First-principles data

Tricarbonyl(1,3-cyclohexadiene)ruthenium adsorbed on a full inhibitor layer of trimethoxy(propyl)silane (bound by Si(nPr)(OMe)3 + H* → SiC5H13O2* + CH4O; 2.8 per nm²) on amorphous SiO2 with 4.1 OH per nm² (1.45 nm² cell) was studied in HSE06-D3(BJ)//r2SCAN+rVV10 (remark: not checked against measurements; one patch of a glass that a learned potential made; the slab has a lower form), where its non-dissociative adsorption energy (negative if bound) equals -0.60 eV.

Off-center N_Ni paired with off-center O_Ni in NiAl intermetallic in No. 221 (CsCl-type, 108-site supercell, N–O separation 2.72 Å, lattice-site separation 2.86 Å, no shared host neighbors, N coordinated to 1 Ni and 4 Al, O to 4 Al) was studied in r²SCAN, where its nearest O–Al separation equals 1.92 Å and its distance of the oxygen atom from its nominal lattice position equals 1.42 Å.

the reaction cyclo[C(CH2CH3)(SiCl3)CHCHCHCH]* → (EtCp)* + SiCl3* on Ru/Si-terminated CsCl-type RuSi(110) was studied in RPBE//rev-vdW-DF2 (remark: not checked against measurements), where its reaction energy E_rxn, non-interacting separate adsorbates equals -1.14 eV.

An In atom (neighbours O at 2.04, 2.11, 2.21 and 2.36 Å; H at 1.82 Å; nearest metal Zn at 3.10 Å; 1.82 Å from the defect) at interstitial H (charge -1; as H on metal; nearest metals In at 1.8 Å, In at 2.1 Å, In at 2.7 Å, Zn at 3.1 Å and Zn at 3.4 Å) in a-InZnO (In:Zn = 2:1) was studied in r²SCAN (remark: not checked against measurements; a learned potential made the glass; usually not the lowest form at this charge; without the cell's charged background, about 0.2 eV higher per unit of positive charge; with the core hole its sign may differ), where its initial-state indium 1s core-electron binding energy minus its mean value in the film without defects equals 0.45 eV and its ΔEB(In 1s, initial state) with respect to the same site in the defect-free cell equals 0.03 eV.

The reaction Si-F + H2 → Si-H + HF of one molecule with one Si-F bond in fluorinated silicate glass (SiOF) containing 7 at.% F (Si36F8O68 cell) (for one 1.59 Å bond picked to give a low-energy transition state, where F bonded to 1 Si is displaced from a four-coordinate Si (F at 1.59 Å, O at 1.61, 1.61 and 1.61 Å)) was studied in PBE0-D3(BJ) on r2SCAN+rVV10 geometries (remark: the same calculation in r2SCAN+rVV10 missed its lab check on reaction energies; the glass is a bond-switching model), where its energy of reaction (referenced to the free gas and pristine glass, with the byproduct desorbed to the gas phase, negative when favorable) equals 1.28 eV.

Within LDA on r2SCAN+rVV10 geometries, an isolated slab with 6 metal-atom layers built from bulk P42/nmc ZrO2 in the (110) orientation (NH3 adsorbed on both surfaces at 1 per 26 Å² each, indexed to lattice parameters 3.6, 3.6 and 5.2 Å) (remark: not checked against measurements; it may have no barrier to the lower form; only metastable) is found to have a surface formation energy (mean of both faces, relative to the crystal and free NH3 at 0 K) of 1.13 J m-2, a ΔE vs. bulk m-phase (P21/c) and free NH3 at 0 K of 366.2 meV per cation and an adsorption energy per NH3 relative to the bare film (negative if favorable) of -1.685 eV.

The reaction Ru(C6H6)(chd) → C12H13Ru* + H* (by C-H scission; Ru(C6H6)(chd) = (benzene)(1,3-cyclohexadiene)ruthenium) at a full inhibitor layer of bis(dimethylamino)dimethylsilane (bound by SiMe2(NMe2)2 → SiC6H17N2* + ½ H2; 1.9 per nm²), less one molecule per cell, on clean Ru(0001) (surface cell area 1.57 nm²) was studied in rev-vdW-DF2//r2SCAN+rVV10 (remark: not checked against measurements), where its energy of the adsorbed products relative to the separated reactants equals -2.04 eV.

Within scalar-relativistic PBE0, a free pair of neutral arsenic and cadmium atoms (lowest state identified, atoms colliding head-on, vs. initial relative kinetic energy) (remark: not checked against measurements) is found to have a distance of closest approach at 1 eV of 2.122 Å, a distance of closest approach at 3 eV of 1.911 Å, a distance of closest approach at 10 eV of 1.653 Å, a distance of closest approach at 30 eV of 1.397 Å, a distance of closest approach at 100 eV of 1.124 Å and a distance of closest approach at 300 eV of 0.893 Å.